Simulation summary

Within PET-MAD-S 1.6 (machine-learned potential), orthorhombic strontium zincate(1 0 0) [Pnma] (11.6 Å thick) (remark: doubtful: the cells may differ in a second way, such as a distortion that only some of them made, so their differences needn't come from the stated change) is found to have a surface energy of 1.34 J/m².
Within HISS, orthorhombic WTa5(1 0 0) [Cmmm] (13.8 Å thick) (remark: doubtful: it includes the strain energy of another functional's geometry) is found to have a surface energy of 3.03 J/m².
The (100) surface of MgTiNi [P4/nmm] (6.0 Å film) was studied in PET-OMat-S (machine-learned potential), where its surface energy equals 1.57 J/m².
Within r2SCAN, the (110) surface of V2WRh [P4/mmm] (4.3 Å film) is found to have a surface energy of 2.59 J/m².
Within HSE06, orthorhombic Ga3PAs2(1 1 0) [Cmc21] (11.6 Å thick) is found to have a surface energy of 0.63 J/m².
Within LDA, the (110) surface of HfZr2Ag [P4/mmm] (11.1 Å film) (remark: doubtful: it includes the strain energy of another functional's geometry) is found to have a surface energy of 2.06 J/m².
monoclinic RuNb4(1 0 0) [C2/m] (12.9 Å thick) was studied in WC (remark: doubtful: it includes the strain energy of another functional's geometry), where its surface energy equals 3.16 J/m².
tetragonal Ga2IrRuLa(1 0 0) [I-4m2] (8.7 Å thick) was studied in MACE-MPA-0 (machine-learned potential), where its surface energy equals 1.43 J/m².